* ScPtGe (P-6m2): r2SCAN meta-GGA net moment 0.0 μB per atom
* SrMn$_2$As$_2$ (I4/mmm): r²SCAN+rVV10 net moment 0.0 μB per atom